DFT results

| crystal | symmetry | case | functional | remark | result |
|---|---|---|---|---|---|
| SrZnPF | P4/nmm | P vacancy, in the growth that favours it most | r²SCAN with HSE06 band edges | - | formation energy in the +3 charge state with the Fermi level at the valence band maximum 0.97 eV; formation energy in the +2 charge state with the Fermi level at the valence band maximum 0.47 eV; formation energy in the +1 charge state with the Fermi level at the valence band maximum 0.09 eV; formation energy in the 0 charge state with the Fermi level at the valence band maximum 1.78 eV |
| AgZnGaS3 | Cm | Zn on Ag's site, in the growth that favours it most | r²SCAN with HSE06 band edges | - | formation energy in the +1 charge state with the Fermi level at the valence band maximum -0.56 eV; formation energy in the 0 charge state with the Fermi level at the valence band maximum 1.33 eV; formation energy in the -1 charge state with the Fermi level at the valence band maximum 4.02 eV |
| AgNiSbS3 | P212121 | sulfur self-interstitial, in the growth environment that most promotes this defect | r²SCAN with HSE06 band edges | further charges may be stable | formation energy in the 0 charge state with the Fermi level at the valence band maximum 1.45 eV |
| alpha-Bi2O3 | P21/c | Cl on O's site, site 4e at 0.27 0.55 0.37, in the growth that favours it most | r²SCAN with HSE06 band edges | further charges may be stable | formation energy in the +1 charge state with the Fermi level at the valence band maximum -0.34 eV; formation energy in the -1 charge state with the Fermi level at the valence band maximum 5.13 eV |